Computed values

* hexagonal Re3B4 (P6_3/mmc): DFT-PBEsol bulk modulus 363 GPa
* tetragonal Zr2BaCAs2 (P4/mmm): DFT-r2SCAN bulk modulus 70 GPa
* rhombohedral HgPd8K3 (R3m): DFT-r2SCAN bulk modulus 79 GPa
* Ti3Ge2N2 (P-3m1): DFT-r2SCAN bulk modulus 179 GPa